compound  space group  case  method  remark  substitution energy [eV]
ZrTaSe4  P-3m1  substitutional S on the Se site (S_Se) (next to 3 Ta), 1 in every 16 substituted  r²SCAN+SOC  doubtful: it includes the strain energy of another functional's geometry  -0.32